DFT results

## isolated K⁰–Ti⁰ atom pair, lowest electronic state found, relative to the separate atoms
scalar-relativistic r2SCAN results
remark: not checked against measurements; r2SCAN's free Ti atom has a configuration that isn't the lowest in CCSD(T)
interatomic potential at 2.4 Å: 0.212 eV
interatomic potential at 2.6 Å: -0.151 eV
interatomic potential at 2.8 Å: -0.379 eV

## isolated Kr⁰–Hg⁰ atom pair, lowest electronic state found, relative to the separate atoms
scalar-relativistic LDA results
remark: not checked against measurements
interatomic potential at 0.8 Å: 644.3 eV
interatomic potential at 0.9 Å: 397.1 eV
interatomic potential at 1 Å: 248.7 eV
interatomic potential at 1.1 Å: 159.2 eV
interatomic potential at 1.2 Å: 104.1 eV
interatomic potential at 1.3 Å: 69.32 eV

## an isolated pair of neutral Ga and Cd atoms, lowest electronic state found, relative to the separate atoms
scalar-relativistic r2SCAN results
remark: not checked against measurements
interatomic potential at 0.7 Å: 689.3 eV
interatomic potential at 0.8 Å: 425.2 eV
interatomic potential at 0.9 Å: 269.4 eV
interatomic potential at 1 Å: 170.6 eV
interatomic potential at 1.1 Å: 106.7 eV
interatomic potential at 1.2 Å: 67.31 eV

## isolated Sr⁰–Zr⁰ atom pair, lowest electronic state found, relative to the separate atoms
scalar-relativistic ωB97M-V results
remark: not checked against measurements
interatomic potential at 2.2 Å: 1.924 eV
interatomic potential at 2.4 Å: 1.063 eV
interatomic potential at 2.6 Å: 0.523 eV